DFT results

Compound & Method & Remark & Hopping barrier along the step's foot [eV] \\
\hline
a single Al adatom at an A step (with a square microfacet), with Mn in every second site of its edge, of Al(111) & RPBE & the same calculation in r2SCAN+rVV10 missed its lab check on barriers; the adatom is partly embedded, or the surface buckles under it; the added element's arrangement is assumed & 0.312 \\
a single Rh adatom at a B step (with a triangular microfacet) of Ru(0001) & r2SCAN+rVV10 & this method missed its lab check on barriers; the slab's magnetism may be an artefact & 0.550 \\